At the LDA level, Co on the Al site at the Σ3 (112)[1-10] symmetric tilt GB in L1_2 Al3Sc (0.61 at/nm² of solute) (remark: the functionals differ on the solute's moment) shows a Co impurity moment of 0.00 μ_B.